## AuInZr6 in P4/mmm
DFT (r2SCAN) results
worst-axis ρ_0λ: 19.5 ×10⁻¹⁶ Ω m²

## C3NS3Sc8 in R-3m
DFT (r2SCAN) results
worst-axis ρ_0λ: 40.2 ×10⁻¹⁶ Ω m²

## SrPd3Ag2 in P6/mmm
DFT (r2SCAN) results
worst-axis ρ_0λ: 18.6 ×10⁻¹⁶ Ω m²

## Si2SrZn2 in P4/nmm
DFT (r2SCAN) results
worst-axis ρ_0λ: 119 ×10⁻¹⁶ Ω m²

## Ni2Pt6Ga in P42/mnm
DFT (r2SCAN) results
worst-axis ρ_0λ: 12.1 ×10⁻¹⁶ Ω m²
degree of transport spin polarisation: -2 %

## La5Se4Zn in I4/m
r2SCAN+rVV10 results
worst-axis ρ_0λ: 43.9 ×10⁻¹⁶ Ω m²

## As2CCa2Ru2 in C2/m
DFT (r2SCAN) results
worst-axis ρ_0λ: 45.8 ×10⁻¹⁶ Ω m²

## EuPdGe3 in I4mm
DFT (r2SCAN) results
worst-axis ρ_0λ: 31.8 ×10⁻¹⁶ Ω m²

## Cu5In7Mg in Imm2
DFT (r2SCAN) results
worst-axis ρ_0λ: 16.8 ×10⁻¹⁶ Ω m²

## Sr2IrAgC in P4/mmm
DFT (r2SCAN) results
worst-axis ρ_0λ: 68.8 ×10⁻¹⁶ Ω m²

## La6NbO12 in R-3
DFT (r2SCAN) results
worst-axis ρ_0λ: 186 ×10⁻¹⁶ Ω m²
degree of transport spin polarisation: -100 %

## Ca3Ga7Pd4 in C2/m
DFT (r2SCAN) results
worst-axis ρ_0λ: 31.0 ×10⁻¹⁶ Ω m²

## BaIn4La5 in P4/mmm
DFT (r2SCAN) results
worst-axis ρ_0λ: 159 ×10⁻¹⁶ Ω m²

## GeMg2RhSi in C2/m
DFT (r2SCAN) results
worst-axis ρ_0λ: 34.7 ×10⁻¹⁶ Ω m²

## CaGa2Pt2Y in P-3m1
DFT (r2SCAN) results
worst-axis ρ_0λ: 19.8 ×10⁻¹⁶ Ω m²

## CuMn2Pt5 in I4/mmm
DFT (r2SCAN) results
worst-axis ρ_0λ: 14.3 ×10⁻¹⁶ Ω m²
degree of transport spin polarisation: 32 %